Computed values

With PBEsol on r2SCAN+rVV10 geometries, we obtain for a free-standing (100) film of 6 cation layers cut from α-PbO2-type (Pbcn) GeO2 (indexed on a 4.3 × 5.3 × 4.8 Å cell, with 3 H2O taken up on each face per 25 Å² cell) (remark: not checked against measurements; some molecules are loosely bound and turn easily; sensitive to the arrangement of H) a magnitude of the vacuum-level step across the film of 0.09 eV.